Calculated properties

According to r2SCAN+rVV10, NbRhSi (Pnma, No. 62) has an incompressibility of 244 GPa.

According to r2SCAN+rVV10, Li2PtF6 (101) (P4_2/mnm, No. 136) (remark: about 1.2 eV more on a face of like energy) has an electron affinity (semilocal DFT) of 4.66 eV and a semilocal IP of 7.76 eV.

At the r²SCAN level, Cu2CdSnTeS3 (Cm, No. 8) shows a mass density of 5.20 g/cc, an energy above the convex hull of competing phases of 39 meV atom⁻¹ and a cohesive energy of 3.34 eV per atom.

According to r²SCAN, HfZnAl (Cmmm, No. 65) has a spin polarization P of the electric current (P < 0 for minority spin) of 0.00 %, a lowest Drude plasma frequency in any crystal direction of 3.29 eV, an intraband plasma frequency maximised over crystal directions of 5.01 eV, a resistivity–mean free path product of 16.7 10⁻¹⁶ Ω m², a ρ × λ (best axis) of 11.0 10⁻¹⁶ Ω m² and a ρ0λ along the worst transport axis of 25.3 10⁻¹⁶ Ω m².

According to r²SCAN, B2 ScRu has a calculated bandgap energy of 0.00 eV.

According to r²SCAN, SrAg2Au4 (I4/mmm, No. 139) has a net magnetization of 0.00 μ_B/atom.

According to HSE06, SiTe (R3m) has a hole Fermi surface complexity factor (HSE06) of 8.3, a smallest principal hole effective mass (HSE06) of 0.10 m₀, a mh* in the heaviest direction (HSE06) of 0.13 m₀, a HSE06 minimum direct VB1–VB2 splitting near the VBM of 2.27 eV, an assured HSE06 complexity factor for holes of 8.3 and an assured valence-band density of states effective mass at the HSE06 level of 0.44 m₀.

At the HSE06 level, Y27SbN26 (Fm-3m, No. 225) shows a net magnetization of 0.00 μ_B/atom.

According to r²SCAN, CaGeN (111) (P4/nmm, No. 129) has an E_surf of 0.71 J/m2.

According to PBEsol, the (015) surface of TiW2Re (Immm) has a work function of 4.20 eV.

At the PBEsol level, Y4Se3S2 (C2/m, No. 12) shows a mean atomic volume of 24.6 Å3/atom.

At the the study of adsorption in HSE06 (starting from r2SCAN's structures) level, Ca6Pd5 (001) (I4/mmm, No. 139) shows a DFT-HSE06 adsorption energy of atomic oxygen of -1.53 eV, an OH adsorption energy (HSE06) of -1.89 eV and a HSE06 adsorption energy difference E_ads(O) − E_ads(OH) of 0.36 eV.